{"formula": "zirconium titanate", "sg": "#4", "case": "[010], [001] shear strain component = +3.38%", "xc": "rigid-ion Morse (force field)", "remark": "doubtful", "energy relative to the unstrained cell [meV/atom]": 4.734, "shear stress [GPa]": 4.181}
{"formula": "ZnCaO₂", "sg": "#59", "case": "(001) biaxial strain, ε = +2.4%", "xc": "PET-OMAD-S (machine-learned potential)", "energy relative to the unstrained cell [meV/atom]": 10.80, "mean in-plane stress, positive in tension [GPa]": 6.107}